Calculated properties

When a (11-20) slab of PbSiC2 [P3m1, trigonal] (3.4 Å film) is calculated with PET-OMat-S+D3(BJ) (machine-learned potential), the E_surf is 1.2 J/m2. We ran r2SCAN on Au substituting for Mg (site 2 of 2) in Mg2Zn3O5 [Cm] (16.7% Au) and found that its total spin magnetic moment of the cell is 1 μ_B and its largest on-site spin moment is 0.353 μ_B. We ran PBE+D3(BJ) on NbSSe [R3m, rhombohedral] and found that its average volume per atom is 20 Å³/atom. When a (110) slab of SrCu2N2 [P2/m, monoclinic] (5.0 Å film) is calculated with PBEsol, the E_vac − EF is 2.6 eV. We ran PBE on a neutral Al vacancy (site 2 of 2) in Sc2In3Al3N8 [Cmm2] (32-atom cell) (remark: doubtful: the moment doesn't fit the electron count, so bands are partly filled on this k-mesh) and found that its total spin magnetic moment of the cell is 1.744 μ_B and its largest on-site spin moment is 0.445 μ_B. We ran PBE+D3(BJ) on a sheet of W4Se7S [R3m] (2 layers) (remark: doubtful) and found that its conduction band minimum below the vacuum level is 3.5 eV. When a (11-20) slab of InGaAs2 [R3m, rhombohedral] (6.3 Å film) is calculated with r2SCAN (remark: doubtful: it includes the strain energy of another functional's geometry), the E_surf is 0.6 J/m2. We ran r2SCAN on a (001) slab of rock-salt SiC (4.1 Å film) (remark: doubtful: it includes the strain energy of another functional's geometry) and found that its E_surf is 1.6 J/m2. In the lab, SiC (hexagonal, P63mc) shows a mean surface energy of 3 J/m². When the (110) surface of chalcopyrite NaPN2 [I-42d] (7.0 Å film) is calculated with PBEsol, the mean NN distance is 1.792 Å, the slab thickness d between the centres of the outermost atoms is 6.319 Å and the minimum interatomic distance is 1.530 Å. When Hf2Ti6C5 [R-3m, rhombohedral] is calculated with PBEsol, the formation energy per atom is -0.8 eV/atom. We ran RPBE on a (0001) slab of Fe2Mn [P-3m1, trigonal] (6.0 Å film) (remark: not the ground state; doubtful) and found that its computed electronic band gap is 0.0 eV. We ran LDA on a sheet of Sb2SeTe2 (remark: doubtful) and found that its conduction band minimum below the vacuum level is 4.7 eV.